## the aqueous cleavage of the Si-O bond of SiF3-OSi(OH)3 (a cluster model of SiO2) by water (helped by NH4⁺), 3 further explicit waters, etchant at 1 mol/L, associative path
r²SCAN-D4/SMD//B3LYP-D4 results
remark: this method missed its lab check
reactant-complex free energy at 25 °C, referenced to the free reactants: 11.9 kJ mol⁻¹
ΔG of TS1 for Si-O bond formation at 25 °C with respect to the separate reactants: 23.4 kJ mol⁻¹
Gibbs free energy at 25 °C of adduct intermediate Int1 referenced to the infinitely separated reactants: 10.5 kJ mol⁻¹
Gibbs energy ΔG of transition state 2 (transfer of hydrogen) relative to the infinitely separated reactants at 25 °C: 9.0 kJ mol⁻¹
Gibbs free energy of the second intermediate (adduct) relative to the separated reactants at 25 °C: 2.0 kJ mol⁻¹
free energy of the H-transfer transition state TS3 relative to the isolated reactants at 25 °C: 22.5 kJ mol⁻¹

## aqueous Zr(OH)₃-OZr(OH)₃ + H₂PO₄⁻ reaction (Zr–O cleavage, ZrO₂ cluster model), pathway with the entering group first bound to the metal, at 1 M etchant with 3 more explicit waters
r²SCAN-D4/SMD//B3LYP-D4 results
remark: this method missed its lab check; includes the metal's uptake of water; the metal may hold too few waters; forms with a further bridge, which can be much lower, were left out
reactant-complex free energy at 25 °C, referenced to the free reactants: -60.8 kJ mol⁻¹
ΔG of TS1 for Zr-O bond formation at 25 °C with respect to the separate reactants: -40.0 kJ mol⁻¹
G_rel of the 1st intermediate (intact bond, new metal-bound group other than H2O, T = 25 °C, referenced to separated reactants): -108.4 kJ mol⁻¹
Gibbs energy ΔG of transition state 2 (transfer of hydrogen) relative to the infinitely separated reactants at 25 °C: -78.2 kJ mol⁻¹
Gibbs energy of the 2nd intermediate with respect to the infinitely separated reactants at 25 °C (bond retained, new group other than water coordinated to the metal): -97.9 kJ mol⁻¹
ΔG‡ for Zr-O bond formation via TS3 measured from the separated reactants at 25 °C: -95.8 kJ mol⁻¹

## aqueous reaction in which HF breaks the Ge-Ge bond of the Ge model cluster Ge(GeH₃)₂F-GeH₃, reactants plus 3 explicit H2O, etchant conc. 1 M, direct non-adduct route
ωB97M-V/C-PCM//B3LYP-D4 results
remark: this method missed its lab check
reactant-complex free energy at 25 °C, referenced to the free reactants: 36.8 kJ mol⁻¹
transition-state free energy relative to infinitely separated reactants at 25 °C (Ge–F bond forms as Ge–Ge bond breaks, with 4 H transfers): 166.5 kJ mol⁻¹
relative free energy of the product complex (PC) at 25 °C, with the sum of the isolated reactants set to zero: 17.2 kJ mol⁻¹

## Si–Ge bond oxidation in Si(GeH₃)(OH)₂-GeH₃ (SiGe model cluster) by aqueous HO₂⁻, 3 additional explicit water molecules, 1 M etchant, stepwise oxidation
ωB97M-V/SMD//B3LYP-D4 results
remark: this method missed its lab check
reactant-complex free energy at 25 °C, referenced to the free reactants: -17.5 kJ mol⁻¹
ΔG of TS1 for Si-O bond formation at 25 °C with respect to the separate reactants: 16.6 kJ mol⁻¹
relative Gibbs energy of the intermediate adduct (25 °C, separated reactants taken as zero): -6.3 kJ mol⁻¹
Gibbs free energy of TS2 (Ge–O bond formation, Si–Ge and O–O bond cleavage, H transfer) relative to the separated reactants at 25 °C: 11.2 kJ mol⁻¹
relative free energy of the product complex (PC) at 25 °C, with the sum of the isolated reactants set to zero: -475.7 kJ mol⁻¹

## aqueous SiF₃-SnH₃ + HF₂⁻ reaction (Si–Sn cleavage, SiGeSn cluster model), 3 additional explicit H₂O, etchant at 1 mol L⁻¹, associative reaction path
r²SCAN-D4/SMD//B3LYP-D4 results
remark: this method missed its lab check
reactant-complex free energy at 25 °C, referenced to the free reactants: 18.3 kJ mol⁻¹
Gibbs free energy at 25 °C of adduct intermediate Int1 referenced to the infinitely separated reactants: -13.4 kJ mol⁻¹
Gibbs free energy of TS2 (Si–F bond formation with H transfer) relative to the separated reactants at 25 °C: -6.8 kJ mol⁻¹
Gibbs free energy of the second intermediate (adduct) relative to the separated reactants at 25 °C: -29.9 kJ mol⁻¹
free energy at 25 °C of the third activated complex (cleavage of the Si-Sn bond) with the separated reactants taken as zero: -25.8 kJ mol⁻¹
ΔG(INT3) vs. separated reactants (bond broken, new group on the center, 25 °C): -43.7 kJ mol⁻¹

## wet-etch step in which HF in water breaks the Ga-P bond of the GaP cluster model Ga(OH)₂(H₂O)-PH₂, 1 further explicit water, etchant at 1 mol/L, a path on which the metal first binds the new group
ωB97M-V/SMD//B3LYP-D4 results
remark: this method missed its lab check; includes the metal's uptake of water; the metal may hold too few waters
reactant-complex free energy at 25 °C, referenced to the free reactants: -6.2 kJ mol⁻¹
Gibbs energy change at 25 °C on going from the separated reactants to transition state 1 (Ga-F formation accompanied by 2 H transfers): 26.0 kJ mol⁻¹
G_rel of the 1st intermediate (intact bond, new metal-bound group other than H2O, T = 25 °C, referenced to separated reactants): -26.1 kJ mol⁻¹
TS2 free energy vs. free reactants (3 H transfers, 25 °C): 43.8 kJ mol⁻¹
Gibbs energy of the 2nd intermediate with respect to the infinitely separated reactants at 25 °C (bond retained, new group other than water coordinated to the metal): -0.9 kJ mol⁻¹
relative free energy of the product complex (PC) at 25 °C, with the sum of the isolated reactants set to zero: -20.1 kJ mol⁻¹

## aqueous Si(OSiH₃)₃-NHSiH₃ + H₃PO₄ reaction (Si–N cleavage, silicon oxynitride cluster model), 3 additional explicit H₂O, etchant at 1 mol L⁻¹, associative reaction path
ωB97M-V/SMD//B3LYP-D4 results
remark: this method missed its lab check
reactant-complex free energy at 25 °C, referenced to the free reactants: 28.4 kJ mol⁻¹
ΔG of TS1 for Si-O bond formation at 25 °C with respect to the separate reactants: 56.5 kJ mol⁻¹
relative Gibbs energy of the intermediate adduct (25 °C, separated reactants taken as zero): 17.1 kJ mol⁻¹
Gibbs free energy of TS2 (Si–N bond cleavage) relative to the separated reactants at 25 °C: 22.1 kJ mol⁻¹
relative free energy of the product complex (PC) at 25 °C, with the sum of the isolated reactants set to zero: -18.4 kJ mol⁻¹

## water-induced splitting of the Si–N linkage of Si(OH)₃-N(SiH₃)₂ (a molecular model of silicon nitride) in aqueous media, neat H₂O, associative path, 3 added explicit H₂O
DLPNO-CCSD(T)/CBS//B3LYP-D4 plus ωB97M-V/SMD solvation results
remark: this method missed its lab check
reactant-complex free energy at 25 °C, referenced to the free reactants: 14.1 kJ mol⁻¹
Gibbs free energy at 25 °C of adduct intermediate Int1 referenced to the infinitely separated reactants: 107.1 kJ mol⁻¹
Gibbs energy ΔG of transition state 2 (transfer of hydrogen) relative to the infinitely separated reactants at 25 °C: 115.0 kJ mol⁻¹
Gibbs free energy of the second intermediate (adduct) relative to the separated reactants at 25 °C: 55.1 kJ mol⁻¹
free energy at 25 °C of the third activated complex (cleavage of the Si-N bond) with the separated reactants taken as zero: 56.3 kJ mol⁻¹
relative free energy of the product complex (PC) at 25 °C, with the sum of the isolated reactants set to zero: -9.1 kJ mol⁻¹